compound & system & method & remark & ¹⁷O quadrupolar coupling constant C_Q [MHz] \\
\hline
amorphous InGaZnO4 of low density (5.24 g/cm³) & O atom (bonded to 2 In, 1 Ga and 1 Zn; 2.59 Å from the defect) at an O vacancy holding two H (charge +2; as one H on metal and a hydroxyl; the missing O was bonded to 2 In and 2 Zn; nearest metals In at 2.0 Å, In at 2.2 Å, Zn at 2.2 Å, Zn at 2.3 Å and Ga at 3.4 Å) & HSE06 on r2SCAN geometries & such values missed their lab check; a learned potential made the glass & 2.49 \\